With RPBE//rev-vdW-DF2, we obtain for MoCl₂(ads) → MoCl(ads) + Cl(ads) on Mo(110) at a N precoverage of 7.1 nm⁻² (A = 1.12 nm²) (remark: this method puts whole depositions too far uphill; the layer rearranges into a higher form than its reference, and a lower one may exist) a reaction energy (each species adsorbed separately) of -0.36 eV.
Calculations on the etch step *AlF2 + *O + HF(g) + H2O(g) → *AlF2-F + *O-H + H2O(g) (HF splitting its H-F bond over AlF2 and O, with H2O as the proton's relay) on a-Al₂O₃ with 7.2 F atoms/nm² (Al site starting with two Al–F bonds (1.65, 1.72 Å) and two Al–O bonds (1.79, 1.82 Å), 1.11 nm² periodic cell) with r2SCAN+rVV10 (remark: not checked against measurements; one patch of a glass that a learned potential made; one site of one small amorphous model; other bonds change too; the surface is metastable, as it has a lower form) yield a reaction energy (from the separated reactants to the separated products) of -0.66 eV, a reaction energy (from the separated reactants to the separated products, at the best site found) of -2.09 eV and a reaction energy (from the separated reactants to the adsorbed products, before desorption) of -1.82 eV.
Calculations on scission of surface-bound CHCN into surface-bound CH and CN on Cu(111) with optB88-vdW//rev-vdW-DF2 (remark: not checked against measurements) yield a reaction energy (each species adsorbed separately) of 0.64 eV.
With rev-vdW-DF2, we obtain for the reaction Mo(NH2)Cp2* → Mo(NH2)(Cp)* + (Cp)* on Mo/N-terminated β-Mo2N(001) (remark: this method puts whole depositions too far uphill) a reaction energy (each species adsorbed separately) of -0.72 eV.
With HSE06-D3(BJ)//r2SCAN+rVV10, we obtain for the reaction Hthd → thd* + H* (by O-H scission; Hthd = 2,2,6,6-tetramethyl-3,5-heptanedione (enol)) on a-HfO₂ with a surface OH coverage of 6.7 per nm² (supercell area of 2.39 nm²) (remark: not checked against measurements; one patch of a glass that a learned potential made; other bonds change too) a reaction energy (from the separated reactants to the adsorbed products) of -1.86 eV.
Calculations on the reaction O-H* + MoO2Cl2 → O-MoO2Cl* + HCl at a full inhibitor layer of butanethiol (bound by BuSH + OH* → C4H9S* + H2O; 2.7 per nm²) on a-TiO₂ with a surface OH coverage of 4.1 per nm² (supercell area of 1.46 nm²) with optB88-vdW//r2SCAN+rVV10 (remark: not checked against measurements; one patch of a glass that a learned potential made; other bonds change too; the separated products may be too high) yield a reaction energy (from the separated reactants to the separated products) of -0.37 eV.
With rev-vdW-DF2, we obtain for SiClF₃(ads) → SiClF₂(ads) + F(ads) on NiSi(111) with mixed Ni/Si termination (remark: not checked against measurements) a reaction energy (each species adsorbed separately) of -1.12 eV.
Calculations on the reaction Al(CH₃)₂* + TiF₄* → Al(CH₃)₂F* + TiF₃* on the Al-terminated Al₃Ti(110) surface with rev-vdW-DF2 (remark: this method puts whole depositions too far uphill) yield a reaction energy (each species adsorbed separately) of 0.45 eV.
Calculations on the reaction Ni(iPr-amd)* → Ni* + iPr-amd* on Si-terminated NiSi2(111) (iPr-amd: N,N'-diisopropylacetamidinate) with RPBE//rev-vdW-DF2 (remark: this method puts whole depositions too far uphill) yield a reaction energy (each species adsorbed separately) of 0.57 eV.
With rev-vdW-DF2//r2SCAN+rVV10, we obtain for the reaction [C5H7O2]* + Hf(NO3)4 → NO3* + [C5H7O2]Hf(NO3)3 at a full inhibitor layer of acetylacetone (enol) (bound by Hacac + NH2* → C5H7O2* + NH3; 3.4 per nm²), less one molecule per cell, on NH₂/NH-terminated amorphous Si₃N₄ (4.3 NH₂/nm², 4.3 NH/nm²) (supercell area of 1.16 nm²) (remark: not checked against measurements; its edge-sharing tetrahedra may be unusually reactive; one patch of a glass that a learned potential made; the slab has a lower form) a reaction energy (from the separated reactants to the adsorbed products) of -1.37 eV.
Calculations on the reaction Si3H8* → SiH3SiHSiH3* + H* on Si/Ti-terminated C54-TiSi2(131) (axes a < b < c) with RPBE//rev-vdW-DF2 (remark: not checked against measurements) yield a reaction energy (each species adsorbed separately) of -0.61 eV.
Calculations on the reaction Ti(N(CH3)2)* → Ti* + N(CH3)2* on Al-terminated γ-TiAl(110) with RPBE//rev-vdW-DF2 (remark: this method puts whole depositions too far uphill) yield a reaction energy (each species adsorbed separately) of 0.62 eV.
Calculations on the decomposition of surface-bound SiCl₃ to surface-bound SiCl₂ and chlorine adatom on Rh(111) with optB88-vdW//rev-vdW-DF2 (remark: not checked against measurements) yield a reaction energy (each species adsorbed separately) of -0.64 eV.
With RPBE//rev-vdW-DF2, we obtain for the decomposition of surface-bound CH₃C(CH₃)C(CH₃)CH₃ to surface-bound CH₃C(CH₂)C(CH₃)CH₃ and hydrogen adatom on Ru(0001) (remark: not checked against measurements) a reaction energy (each species adsorbed separately) of -0.47 eV.
Calculations on the etch step (*Si)2GeCl2 + Cl(g) → (*Si)GeCl3 + *Si• (Cl• breaking the Ge-Si back bond, from the Ge side; once the site has reacted with 1 Cl2) on 2×1-reconstructed Si₀.₅Ge₀.₅(100) surface, one Cl per dimer atom (initial first coordination shell of one Ge: Cl at 2.14, 2.24 Å and Si at 2.37, 2.46 Å, in-plane cell area 1.22 nm²) with r2SCAN+rVV10 (remark: not checked against measurements; includes the strain of a crowded layer; its electronic state is in doubt; one random arrangement of the alloy; without the halogen atom's spin-orbit coupling) yield a reaction energy (from the separated reactants to the product, at the best site found) of -2.26 eV.
With ωB97M-V//r2SCAN+rVV10, we obtain for the etch step (*O)2SiF2 + HCl(g) + H2O(g) → (*O)SiClF2 + *OH + H2O(g) (HCl breaking the Si-O back bond, with H2O as the proton's relay; once the site has reacted with 1 HF) on α-cristobalite SiO2(101) with 4.9 single silanols per nm² (1.63 nm² cell) (remark: not checked against measurements) a reaction energy (from the separated reactants to the separated products) of 0.30 eV, a reaction energy (from the separated reactants to the separated products, at the best site found) of 0.06 eV and a reaction energy (from the separated reactants to the adsorbed products, before desorption) of -0.28 eV.